DFT results

According to EAM (force field), the Co-Cu compound CoCu$_{2}$ in I4/mmm has a bulk modulus K of 129 GPa.

According to PET-OMat-S (machine-learned potential), substitutional silicon on the nitrogen site in niobium nitride NbN in I4$_{1}$md (on 1 of 18 sublattice sites) has a substitution energy of 4.49 eV.

At the DFT (LDA) level, neutral interstitial nitrogen in scandium indium nitride Sc$_{2}$InN$_{3}$ in P$\bar{3}$m1 (+3% biaxial strain in the (0001) plane (cubic {111}), 24-atom supercell, referenced to the pure elements) shows a defect formation enthalpy ΔH$_{f}$ of 2.51 eV.

At the DFT (LDA) level, Ca2SeO in P4/mmm shows an average volume per atom of 19.6 Å^3/atom.